- MnSe [P63/mmc]: optB88-vdW (remark: not the ground state) net magnetization 2.26 μB/atom
- MnPO3 [C2/m]: LDA+U net magnetization 0.00 μB/atom
- orthorhombic hafnium titanium vanadium oxide HfTi2VO8 [Pmmm, No. 47], +1.8% shear strain between [010] and [001]: DFT (PBE) net magnetization 0.08 μB/atom
- tetragonal tantalum vanadium selenide TaVSe5 [I4mm, No. 107]: DFT (PBE) net magnetization 0.13 μB/atom